Calculated properties

DFT-HSE06 predicts that LaSc3Se6 (P21/m) has a magnetization M of 0.0 Bohr magnetons per atom.
r2SCAN+rVV10 gives the lanthanum indium oxide LaInO (P4/nmm, tetragonal) a magnetization M of 0.0 Bohr magnetons per atom.
DFT-r2SCAN gives ordered Mg0.5Zn0.5O (I41/amd, tetragonal) a magnetization M of 0.0 Bohr magnetons per atom.
DFT-r2SCAN predicts that LiCaGaF6 (P-31c) has a magnetization M of 0.0 Bohr magnetons per atom.
DFT-r2SCAN gives TaSb2 (tantalum diantimonide) (C2/m, monoclinic) a magnetization M of 0.0 Bohr magnetons per atom.
DFT-r2SCAN predicts that Hf3Al2 (P4/mbm) has a magnetization M of 0.0 Bohr magnetons per atom.
r2SCAN+rVV10 gives the Li-Rh-Al compound LiRhAl2 (Fm-3m, cubic) a magnetization M of 0.0 Bohr magnetons per atom.
r2SCANh predicts that Zn11GeMo12O48 (C2, monoclinic) has a magnetization M of 0.0 Bohr magnetons per atom.
DFT-r2SCAN gives LiNiN (P4/mmm) a magnetization M of 0.0 Bohr magnetons per atom.
r2SCAN+D4 gives the lithium fluoride Li4F3 (R-3m, rhombohedral) a magnetization M of 0.0 Bohr magnetons per atom.
r2SCAN+rVV10 predicts that MnSb2Se4 (R-3m, rhombohedral) has a magnetization M of 0.0 Bohr magnetons per atom.
r2SCAN+rVV10 predicts that L12 In3Sc has a magnetization M of 0.0 Bohr magnetons per atom.